Simulation summary

r2SCAN+rVV10 predicts that a 2-atom tantalum nucleus on the surface of monolayer WS2 (lowest heaped or upright form) (remark: the heaped form may be barely stable, or a saddle) has a minimum intra-cluster Ta-Ta bond length of 2.22 Å, a nearest-neighbour distance to surface S of 2.52 Å, a net atomic charge summed over the cluster, Bader method of 0.60 e, a Σm_Hirshfeld over the cluster atoms (spin only) of 0.4 Bohr magnetons and a binding energy of the cluster to the surface, relative to the free cluster in the same frozen geometry (positive if bound) of 1.69 eV. GGA-PBEsol gives a 4-atom Ta cluster on bare tetragonal W2N(001), of the β-Mo2N type (lowest flat-lying form) (remark: the surface is metastable, as it has a lower form) a minimum intra-cluster Ta-Ta bond length of 2.72 Å, a nearest-neighbour distance to surface N of 2.01 Å, a net atomic charge summed over the cluster, Bader method of 1.39 e, a Σm_Hirshfeld over the cluster atoms (spin only) of 0.0 Bohr magnetons and a binding energy of the cluster to the surface, relative to the free cluster in the same frozen geometry (positive if bound) of 17.75 eV.